Computed values

r2SCAN+rVV10 gives missing O atom near the interface of a Si4O5N2 film on Si(001) (4.7 Å into the amorphous Si4O5N2 from interface 1, total charge 0, reaction: among the atoms of Si-Si + a free H atom, a step that forms Si-H) (remark: one path at one site in one model; a more direct path may be much lower; a doubtful saddle; no saddle lies above both ends; more than one step, with one saddle converged; not checked against measurements) an energy of the transition state relative to the neutral site alone and a free H atom of -0.21 eV.
RPBE predicts that model 2 of the a-SiO2/a-InGaZnO4 interface with a nearby oxygen vacancy (5.4 Å into the amorphous SiO2 from interface 1, total charge 0, reaction: Si-Si + a free H atom → Si• + H-Si, or a bridge of H) (remark: one path at one site in one model; a doubtful saddle; no saddle lies above both ends; not checked against measurements) has an energy of the transition state relative to the neutral site alone and a free H atom of 0.38 eV.
RPBE predicts that an O vacancy close to the o-Hf0.5Zr0.5O2(100)/a-SiO2 heterointerface (1.8 Å into the amorphous SiO2 from interface 1, total charge 0, reaction: Si-Si + a free H atom → Si• + H-Si, or a bridge of H) (remark: one path at one site in one model; an end point may not be fully relaxed; may include a change elsewhere in the stack; more than one step, with one saddle converged; not checked against measurements) has an energy of the transition state relative to the neutral site alone and a free H atom of 0.28 eV.